compound, space group, system, functional, remark, result
ferroelectric Pca2_1 Hf0.5Zr0.5O2(001) film sandwiched between Mo(110) electrodes under short-circuit conditions, -, "8 cation planes, ordered alloy, bcc Mo in-plane strained to the film, abrupt interfaces and one domain, polarization from a cubic fluorite reference pointing toward the top interface, single O atom inserted between cation planes 7 and 8 from the bottom, one per 79 Å², neutral", LDA on r2SCAN+rVV10 geometries, not checked against measurements; the defect may be spread over several sites, "incorporation energy of the added O relative to O2 at 0 K, uncorrected -3.50 eV"
"pyridine adsorbed on GaN(10-10), with one OH on each top Ga and one H on each top N", -, "coverage 1.01 per nm², intact", r2SCAN+rVV10, -, adsorption-induced deformation energy of the surface 0.16 eV; ΔE_def of the adsorbate 0.01 eV; interaction energy of the strained adsorbate and surface in the distortion/interaction analysis -0.83 eV; nonlocal vdW term of the adsorption energy -0.28 eV
S_Al substitutional defect at the coincidence interface between RuAl(110) and O-terminated SiO2(0001) (α-quartz), -, "1 solute per 1.26 nm², 10:6 surface unit cell match, twist angle 0°, SiO2 strain 1.1% and -1%", r2SCAN meta-GGA, "not checked against measurements; an idealized interface, with no sites tried inside the SiO2; the partner has distorted; may not be fully relaxed; the host has moments that may be an artifact; the interface was relaxed in a higher electronic state; the solute relaxes over 1 Å off that site", "ΔE_seg for the lowest-energy segregation site, bulk RuAl substitutional reference (negative = attractive) -1.48 eV"
(101)-oriented alpha-cristobalite SiO2 with a silanol number of 4.9 OH/nm2 (all single silanols), -, "reaction O-SiH2(NEt2)* + H2O → O-SiH(NEt2)(OH)* + H2 (co-reactant's ligand exchange; following O-H* + SiH2(NEt2)2 → O-SiH2(NEt2)* + HNEt2; the grafted Si is bonded to one O of the surface), cell area 1.63 nm²", transition-state theory on RPBE//r2SCAN+rVV10, r2SCAN+rVV10 missed its lab check on barriers; a higher saddle may lie on the way, log10 of the barrier-crossing rate in s⁻¹ per vacant site from the gas phase at 100 °C and 1 Torr -16.4; log10 of the barrier-crossing rate in s⁻¹ per vacant site from the gas phase at 200 °C and 1 Torr -12.7; log10 of the barrier-crossing rate in s⁻¹ per vacant site from the gas phase at 300 °C and 1 Torr -10.4; log10 of the barrier-crossing rate in s⁻¹ per vacant site from the gas phase at 400 °C and 1 Torr -8.7; log10 of the rate constant (s⁻¹) for reaction from the adsorbed state at 100 °C -9.0; log10 of the rate constant (s⁻¹) for reaction from the adsorbed state at 200 °C -4.7
Al7BN8, "Cm, #8", "palladium substitutional on boron (Pd_B), chemically ordered alloy", DD-RSH-CAM, -, photoluminescence linewidth at room temperature for recombination of a valence-band hole with the defect in charge state -2 0.57 eV
"rock salt-type GaN:Mg,Ge (12.5% Mg, 12.5% Ge, relative to all cations)", -, "σ = 0, single SQS configuration, Ga36Mg6Ge6N48", r2SCAN+rVV10, this method missed its lab check, ΔE vs. wurtzite (B4) 701.6 meV per formula unit
Mo (molybdenum), "Im-3m, #229", "randomly distributed Cr_Mo substitutional defects, 25.0 per 100 host sites, ferromagnetic initial configuration", DFT (PBEsol), from only two cells, magnetic moment magnitude averaged over atoms 0.00 Bohr magnetons; largest local magnetic moment magnitude 0.03 Bohr magnetons
In at an Ta site in a-Ru37Ta37N26, -, "mean across local environments, one per site", r2SCAN meta-GGA, not checked against measurements; a learned potential made the glass; only 2 sites gave a value; sites were chosen for an easy hop of the host's atom, jump barrier into an adjacent tantalum vacancy 0.43 eV
elementary step CH3CH2I* → CH2CH2I* + H* on CH2CHCH2-covered Ru(0001) with 2.9 preadsorbed CH2CHCH2 per nm², -, supercell area of 1.02 nm², rev-vdW-DF2, this method missed its lab check on clean surfaces' barriers; the clean surface's value is doubtful, "ETS(covered) − ETS(clean), both relative to the gas phase 1.10 eV"
amorphous In-Ga-Zn-O (In:Ga:Zn = 1:4:1), -, "O atom (neighbours Ga at 1.96 Å (which has 4 O), Ga at 1.96 Å (4 O), In at 2.19 Å (5 O), Zn at 2.21 Å (5 O); 3.25 Å from the defect) at interstitial H (charge -1; as H on metal; nearest metals In at 1.8 Å, In at 3.0 Å, Ga at 3.1 Å, Ga at 3.2 Å and Ga at 3.2 Å)", r2SCAN meta-GGA, "not checked against measurements; a learned potential made the glass; usually not the lowest form at this charge; includes a lasting rearrangement of the glass; without the cell's charged background, about 0.2 eV higher per unit of positive charge; with the core hole its sign may differ", O 1s XPS binding energy shift (initial-state approximation) referenced to the mean of all O sites in the defect-free film 0.45 eV; initial-state O 1s core-level shift (CLS) from the same atom's binding energy in the pristine structure 0.74 eV
rhombohedral lanthanum aluminium oxide, -, "nitrogen substitutional on oxygen (N_O), total magnetic moment 1 μB for q = +4 and 0 μB for q = +3", DD-r2SCAN, "it has rearranged away from the named sites; from an extrapolated curve; such barriers missed their lab check, and real ones can be far lower", "classical e⁻ capture barrier (CCD curve crossing, q_initial = +4) 2.47 eV"
excess Be atom in non-crystalline Ru72B28, -, "relaxed from the largest voids, site-averaged", r2SCAN meta-GGA, not checked against measurements; a learned potential made the glass, "E_sol vs. bulk Be -0.62 eV; solution energy at the saddle point of the lowest-barrier hop, relative to bulk Be 0.63 eV"
amorphous Ga-Zn mixed oxide with a molar Ga-to-Zn ratio of 1:1, -, "H atom (of a hydroxyl; nearest O at 0.992 and 1.64 Å; its O has Zn at 1.99 Å (which has 4 O), Zn at 2.01 Å (4 O), Zn at 2.18 Å (3 O)) at interstitial H (charge -1; as a hydroxyl; nearest metals Zn at 2.3 Å, Zn at 2.5 Å, Zn at 2.6 Å, Zn at 2.6 Å and Ga at 2.8 Å)", LAK on r2SCAN geometries, "such values missed their lab check, which had only other elements; a learned potential made the glass; metals trap two of the electrons", ²H NMR quadrupolar coupling parameter C_Q 0.207 MHz; EFG tensor asymmetry 0.07
amorphous HfO2 on amorphous SiO2, -, O atom (bonded to 2 Si at 1.71 to 1.72 Å and 1 Hf at 2.32 Å; 6.2 Å from the defect's centre; 1.4 Å into the amorphous SiO2 from the interface) at interstitial H (charge +1; 1.3 Å into the amorphous HfO2 from the interface) in a stack, HSE06 hybrid DFT, one small model of the interface; includes a wider rearrangement of the stack, IAO-derived net atomic charge q(O) in the ground state -0.87 e
*CCCHCHO + *O → *CCCHCO + *OH on Ir(100), -, -, rev-vdW-DF2, not checked against measurements, reaction energy with each species adsorbed separately -0.27 eV
tausonite (strontium titanium trioxide), -, cobalt substitutional on strontium (Co_Sr), r2SCAN with HSE06 band edges, this method missed its lab check, highest stable charge state 3 e; lowest charge state that is stable -1 e
VN (vanadium(III) nitride), "P-6m2, #187", "molybdenum diffusion via vacancies, V-site substitutional–vacancy pair, vacancy also on the V site", PBEsol on r2SCAN geometries, not checked against measurements; activation energies built on it missed their lab check, migration barrier Em (∥ [001]) 3.11 eV; upper-bound activation energy for migration in three dimensions 3.88 eV; energy of the highest solute–vacancy exchange transition state above the lowest-energy solute–vacancy pair 3.11 eV
"clean NiSi(010) (Pnma setting, b the shortest axis)", -, "surface Si atom (bonded to H, 4 Ni and Si; 0.2 Å above the adsorbate-free surface's top heavy atom) beside reacted BuSH (split into C4H9S (on Si) and H (on Si)), adsorbed at a surface density of 0.89 × 10¹⁴ per cm²", r2SCAN+rVV10, "the thin slab distorts; the surface is metastable, as it has a lower form; other products may be lower", d_Si-H 1.50 Å; shortest Si-Ni bond distance 2.28 Å; maximum bond distance r_max(Si–Ni) 2.38 Å; bond length d(Si-Si) 2.57 Å
single sulfur atom on the (100) face of nickel, -, -, transition-state theory on r2SCAN+rVV10 with RPBE's prefactor, this method missed its lab check on barriers, adatom hop rate per path along the easy diffusion direction at 25 °C 1.3e-06 s⁻¹; adatom hop rate per path along the easy diffusion direction at 100 °C 0.0072 s⁻¹; adatom hop rate per path along the easy diffusion direction at 250 °C 130 s⁻¹; adatom hop rate per path along the easy diffusion direction at 400 °C 30000 s⁻¹
SnF4 surface with (001) orientation, -, "reaction Sn(NH2)2* + 2 F* → Sn vacancy + SnF2(NH2)2(g) at a top Sn atom (originally bonded to 6 F), 1.65 nm² supercell", RPBE//r2SCAN+rVV10, not checked against measurements, etch product desorption energy 2.33 eV
"hydroxylated monoclinic HfO2(-111), with 2.3 terminal OH and 2.3 bridging OH per nm²", -, "O atom (in C8H19HfO3; bonded to H and Hf, and to Hf of the surface) of the adsorbed product of the step O-Hf(OtBu)3* + H2O → O-Hf(OH)(OtBu)2* + tBuOH (earlier: Hf(OtBu)4 binds at O-H and loses OtBu as tBuOH), coverage 0.76 per nm²", r2SCAN on r2SCAN+rVV10 geometries, the product may have lower forms, "ground-state QTAIM charge of O -1.32 e; final-state partial charge on O from Bader analysis, including the charge of the core hole -0.81 e; number of electrons gained by the adsorbate on core-hole formation from Bader analysis, which overestimates the charge transfer 0.21"
Pd2Si, P-62m, "Na migration by the vacancy mechanism, on Pd's site, paired with a vacancy of Pd, rich limits set by the pure elements or spontaneous vacancies, ignoring other compounds", r2SCAN meta-GGA, this method missed its lab check; diffusion in real samples may be far faster, diffusion activation energy at the equilibrium vacancy concentration under Pd-rich conditions 2.64 eV; diffusion activation energy at the equilibrium vacancy concentration under Si-rich conditions 1.60 eV
clean tetragonal W2N(001) with the β-Mo2N structure, -, "ordered monolayer of the phosphonic acid C12H27O3P (R-PO(OH)2 → RPO3H* + ½ H2, R = dodecyl), 3.64 × 10¹⁴ molecules/cm², 2 per cell", optB88-vdW on rev-vdW-DF2 geometries, not checked against measurements; noisy by about 0.05 eV, substrate work function before coating 4.24 eV
NH2 on clean monoclinic ZrO2(001), -, "adsorbed without dissociation, 0.93/nm²", r2SCAN+rVV10, "the surface is metastable, as it has a lower form", net atoms-in-molecules (Bader) charge on the adsorbate -0.28 e; adsorption-induced vacuum level shift -0.40 eV; adsorbate spin magnetic moment from Hirshfeld partitioning (absolute value) 0.45 Bohr magnetons
AlHF2 on Pt(111), -, -, r2SCAN+rVV10//rev-vdW-DF2, the same calculation in rev-vdW-DF2 missed its lab check, "Ead (negative = bound) -1.26 eV; E_form (ref. Al(s), HF(g), H2(g)) -3.43 eV"
diamond-cubic germanium, "Fd-3m, #227", "indium-nitrogen pair (In_Ge–N_Ge), at the measured lattice, charge 0, atom: N with 3 Ge at 2.06 Å and 1 In at 2.34 Å, part of the defect", r2SCAN meta-GGA, -, N Bader charge q (ground state) -1.35 e
amorphous In-Ga-Zn-O (In:Ga:Zn = 10:1:1), -, "O atom (neighbours Ga at 1.89 Å (which has 4 O), In at 2.13 Å (5 O), In at 2.19 Å (6 O)), quenched structure 5, no defects, broadening of 1 eV, energy axis shifted so the ZnO peak matches experiment", r2SCAN with a full core hole, not checked against measurements; a learned potential made the glass, "σ_peak (O K-edge absorption, 1st of 3 peaks) 0.90 Mb; X-ray absorption cross-section σ at the 2nd of 3 O K-edge peaks 0.95 Mb; absolute height of the 3rd of 3 oxygen K-edge absorption peaks 0.38 Mb"
zinc-blende gallium monoarsenide, "F-43m, #216", "tin-vacancy pair (Sn_Ga–V_As), lowest-energy configuration for each charge state", HSE06 hybrid DFT, -, "Ω_rel for q = +2 with EF at the valence-band maximum 11.1 Å³; relaxation volume for q = +2, EF at the CBM 48.6 Å³; dE_f/dε_∥ ((001) biaxial strain, tension positive, charge state +2, EF = E_VBM) -58 meV/%; lowest slope of formation energy vs. tensile strain among defect orientations, uniaxial stress along [110], charge +2, Fermi level at the valence band maximum -39 meV/%; max ∂E_form/∂ε for [110] uniaxial stress, tension positive, maximum taken over orientations, charge state q = +2, εF = VBM -17 meV/%"
"MFM capacitor at V = 0 (film: Pca21 HfO2 (001), both electrodes: TiN (111) with Ti termination)", -, "8 cation planes thick, rock-salt TiN strained to fit the film, abrupt single-domain model, polarization counted from cubic fluorite, with 1/2 O added for each outermost cation at its top interface, polarized toward the top interface, at the interface that the polarization points toward", r2SCAN+rVV10, not checked against measurements; the film reconstructed here, areal density of O(film)–Ti(electrode) contacts 34.4 per nm²; minimum distance between O in the film and Ti in the electrode 2.06 Å; mean separation of film O and electrode Ti atoms in contact across the interface 2.19 Å; areal density of Hf(film)–Ti(electrode) contacts 25.5 per nm²; minimum distance between Hf in the film and Ti in the electrode 2.86 Å; mean separation of film Hf and electrode Ti atoms in contact across the interface 3.37 Å
"one In atom on free-standing monolayer 1H-MoS2 with one S vacancy in the upper face, at 6% biaxial tension", -, at the transition state for passing through, r2SCAN+rVV10, -, energy cost of deforming the sheet 2.84 eV
"Zn/Zr co-substituted AlN in the layered hexagonal phase, kept flat, with cation-site fractions of 8.33% and 8.33%, respectively", -, "lattice-matched in plane to wurtzite (0001), biaxially strained by -2%, one SQS supercell (Al40Zn4Zr4N48)", HSE06 on r2SCAN+rVV10 geometries, this method missed its lab check, calculated band-gap energy (counting any defect levels) 3.0 eV
gaseous SiMeCl, -, name: chloro(methyl)silicon, binary-encounter-Bethe (BEB) theory on G0W0 levels//ωB97X-D3(BJ), not checked against measurements, electron energy at the peak of the ionisation cross section 64 eV